Calculated properties

Compound; Symmetry; Case; Functional; Remark; Result
compressively strained SiO₂/Si(001) (1.5% biaxial); -; "Si atom (bonded to 1 O at 1.64 Å and 3 Si at 2.30 to 2.33 Å; 2.4 Å into the Si from the interface) in a stack"; r2SCAN ΔSCF on HSE06 geometries; "atoms' shifts narrowly missed their lab check; one small model of the interface; the frozen core made Si's shifts 12% too large in test molecules"; Si 2p chemical shift from the average binding energy in the bulk-like region of the elemental Si 0.55 eV
Si3N4 on the polar faces of Al0.25Ga0.75N; -; "Si atom (bonded to 4 N at 1.64 to 1.82 Å; 2.0 Å from the defect's centre; 3.0 Å into the amorphous Si3N4 from the interface at the N face (000-1) of Al0.25Ga0.75N) at an N vacancy (charge -1; 2.3 Å into the amorphous Si3N4 from the interface at the N face (000-1) of Al0.25Ga0.75N) in a stack"; r2SCAN ΔSCF on HSE06 geometries; "atoms' shifts narrowly missed their lab check; one small model of the interface; includes a wider rearrangement of the stack; a bond of the stack has broken; the frozen core made Si's shifts 12% too large in test molecules"; core-level shift (CLS) of Si 2p from its mean binding energy inside the pristine (defect-free) amorphous Si₃N₄ -1.45 eV
HfO₂/SiO₂/Si₀.₇₅Ge₀.₂₅(001) (channel strained to Si); -; "Si atom (bonded to 4 O at 1.60 to 1.68 Å; 2.6 Å into the amorphous SiO2 from the SiO2/HfO2 interface nearest the channel's lower face) in a stack"; PBEsol ΔSCF on HSE06 geometries; "atoms' shifts narrowly missed their lab check; one small model of the interface; the alloy is an ordered stand-in; the frozen core made Si's shifts 12% too large in test molecules; includes this model's interface dipole"; "ΔE_B(Si 2p) referenced to the average line position inside the Si₀.₇₅Ge₀.₂₅ 4.27 eV; initial-state Si 2p binding-energy shift with respect to the average line position in the Si₀.₇₅Ge₀.₂₅ interior 2.26 eV; core-hole screening contribution to the Si 2p shift with respect to the average line in the interior of the Si₀.₇₅Ge₀.₂₅ 2.01 eV"
monoclinic HfO2; P21/c; Si on Hf's site next to interstitial N, charge +3, atom: Si with 4 O at 1.70 to 1.78 Å and 1 N at 1.87 Å, part of the defect; HSE06 ΔSCF on r2SCAN geometries; "such values missed their lab check; the frozen core may make Si's shifts 10 to 20% too large"; Si 2p core-level shift with respect to Si_Hf in the 0 charge state 1.02 eV
diamond cubic Si; Fd-3m; C on Si's site next to Zn on Si's site, charge -2, atom: Si with 3 Si at 2.34 to 2.36 Å and 1 Zn at 2.41 Å, 2.4 Å from the defect; r2SCAN ΔSCF; "such values missed their lab check; one k-point can split like atoms by about 0.3 eV; the frozen core may make Si's shifts 10 to 20% too large"; "Si 2p core-level shift (CLS) referenced to the ideal bulk crystal -1.24 eV; initial-state Si 2p binding-energy shift with respect to the pristine crystal -1.20 eV; final-state term of the Si 2p CLS (referenced to the defect-free bulk) -0.04 eV"
β-silicon nitride; P6₃/m; V_Si–V_N complex, charge -3, on the N site with 3 Si at 1.73 Å, atom: Si with 4 N at 1.61 to 1.79 Å, 2.8 Å from the defect; HSE06 ΔSCF on r2SCAN geometries; "such values missed their lab check; the frozen core may make Si's shifts 10 to 20% too large"; Si 2p core-level shift (CLS) referenced to the ideal bulk crystal -2.41 eV
amorphous HfO₂/amorphous SiO₂ stack sandwiched between TiN(001) electrodes with 1.7 additional oxygen atoms/nm²; -; "Si atom (bonded to 4 O at 1.59 to 1.65 Å; 4.1 Å into the amorphous SiO2 from the electrode's outer plane) in a stack"; PBEsol ΔSCF on r2SCAN geometries; "atoms' shifts narrowly missed their lab check; one small model of the interface; the shift's zero is unsure by a few tenths of an eV; the frozen core made Si's shifts 12% too large in test molecules"; "Si 2p core-level shift with respect to the mean binding energy in a-SiO₂ 3–5.5 Å from the metal 0.52 eV; initial-state contribution to the Si 2p core-level shift relative to the mean line in the amorphous SiO₂ at 3 to 5.5 Å from the metal 0.28 eV; electronic relaxation contribution to the Si 2p BE shift vs. the average over silicon atoms 3 to 5.5 Å from the metal in amorphous SiO₂ 0.24 eV"
monoclinic HfO₂(001) film on an amorphous SiO₂ substrate; -; "Si atom (bonded to 2 O at 1.67 to 2.00 Å and 1 Si at 2.58 Å; 3.3 Å from the defect's centre; 2.6 Å into the amorphous SiO2 from the interface) at interstitial Hf (charge -2; 1.1 Å into the amorphous SiO2 from the interface) in a stack"; HSE06 ΔSCF; "atoms' shifts narrowly missed their lab check; one small model of the interface; includes a wider rearrangement of the stack; atoms move off their sites; the frozen core made Si's shifts 12% too large in test molecules"; ΔE_B(Si 2p) relative to the same atom in the defect-free system -4.72 eV
sinoite (disilicon dinitride oxide); -; O_N, charge +1, atom: Si with 2 O at 1.60 to 1.80 Å and 2 N at 1.69 Å, 1.8 Å from the defect; r2SCAN ΔSCF; "such values missed their lab check; the frozen core may make Si's shifts 10 to 20% too large"; "Si 2p core-level shift (CLS) referenced to the ideal bulk crystal 1.60 eV; initial-state Si 2p binding-energy shift with respect to the pristine crystal 1.53 eV; final-state term of the Si 2p CLS (referenced to the defect-free bulk) 0.07 eV"
(001)Si/Si₃N₄ structure; -; "Si atom (bonded to 4 N at 1.67 to 1.76 Å; 2.2 Å from the defect's centre; 1.7 Å into the amorphous Si3N4 from the interface) at an N dangling bond (backed by two Si) with added F (charge 0; at the interface) in a stack"; r2SCAN ΔSCF on HSE06 geometries; "atoms' shifts narrowly missed their lab check; one small model of the interface; the frozen core made Si's shifts 12% too large in test molecules"; ΔE_B(Si 2p) relative to the same atom in the defect-free system 0.30 eV
α-quartz SiO2; P3221; B on Si's site next to S on O's site, charge -1, atom: Si with 3 O at 1.63 to 1.64 Å and 1 S at 2.04 Å, 2.0 Å from the defect; r2SCAN ΔSCF; "such values missed their lab check; the frozen core may make Si's shifts 10 to 20% too large"; "Si 2p core-level shift (CLS) referenced to the ideal bulk crystal -1.68 eV; initial-state Si 2p binding-energy shift with respect to the pristine crystal -1.19 eV; final-state term of the Si 2p CLS (referenced to the defect-free bulk) -0.49 eV"
SiO2 on Si0.75Ge0.25(110) strained to Si; -; mean line of the regular Si atoms inside the amorphous SiO2 in a stack; r2SCAN ΔSCF on HSE06 geometries; "one small model of the interface; the frozen core made Si's shifts 12% too large in test molecules; includes this model's interface dipole"; ΔE_B(Si 2p) referenced to the average line position inside the Si₀.₇₅Ge₀.₂₅ 4.02 eV
(001)Si/Si₄O₅N₂ structure; -; "Si atom (bonded to 2 O at 1.63 to 1.64 Å and 2 N at 1.71 to 1.75 Å; 3.9 Å from the defect's centre; 1.9 Å into the amorphous Si4O5N2 from the interface) at interstitial H (charge -1; 1.9 Å into the Si from the interface) in a stack"; HSE06 ΔSCF; "atoms' shifts narrowly missed their lab check; one small model of the interface; the frozen core made Si's shifts 12% too large in test molecules"; ΔE_B(Si 2p) relative to the same atom in the defect-free system -0.79 eV
alpha-Al2O3; R-3c; Si on Al's site next to a vacancy of O, charge +1, atom: Si with 5 O at 1.80 to 2.02 Å, part of the defect; PBEsol ΔSCF on r2SCAN geometries; "such values missed their lab check; the frozen core may make Si's shifts 10 to 20% too large"; Si 2p core-level shift with respect to Si_Al in the +1 charge state -1.16 eV
ordered Hf₀.₅Zr₀.₅O₂; Pc; Si_Hf–Si_Hf complex, polar orthorhombic phase, Hf and Zr in alternate (001) planes, charge 0, atom: Si with 5 O at 1.71 to 1.86 Å, part of the defect; HSE06 ΔSCF on r2SCAN geometries; "such values missed their lab check; the frozen core may make Si's shifts 10 to 20% too large"; Si 2p core-level shift with respect to Si_Hf in the 0 charge state -0.20 eV
ZrO2/SiO2 on Si(001); -; mean line of the regular Si atoms inside the amorphous SiO2 on the channel's upper face in a stack; PBEsol ΔSCF on HSE06 geometries; "one small model of the interface; the frozen core made Si's shifts 12% too large in test molecules; includes this model's interface dipole"; Si 2p chemical shift from the average binding energy in the bulk-like region of the elemental Si 3.41 eV